Calculated properties

Q: What does PBE0@PBE give for zinc-blende ZnSe (space group F-43m)?
A: The calculated widest gap in the density of states around EF is 3.110 eV and the calculated highest occupied to lowest unoccupied eigenvalue gap is 3.110 eV.
When it is measured, the band gap is 2.7 eV (zincblende, 298 K).